{"compound": "Ag8In3Sn", "space_group": "Imm2", "method": "r2SCAN+SOC", "DOS near EF (about ±0.4 eV) [states/eV per atom]": 0.265}
{"compound": "In5N2P2As", "space_group": "R3m", "method": "r2SCAN+SOC", "DOS near EF (about ±0.2 eV) [states/eV per atom]": 0.070}
{"compound": "SrLaNS", "space_group": "R3m", "method": "DFT-PBEsol", "lowest optical phonon frequency at Γ (imaginary shown as negative) [cm-1]": 90.55, "⟨ε∞⟩": 7.003, "average lattice thermal conductivity at 300 K [W/m·K]": 5.232, "κ_lat ⊥ c at 300 K [W/m·K]": 5.342, "lattice thermal conductivity in the c direction at 300 K [W/m·K]": 5.010, "Tr(κL)/3 at 300 K with zero isotopic mass variance [W/m·K]": 5.248}
{"compound": "BaSn2", "space_group": "Imma", "method": "MN15-L", "DOS near EF (about ±0.2 eV) [states/eV per atom]": 0.461}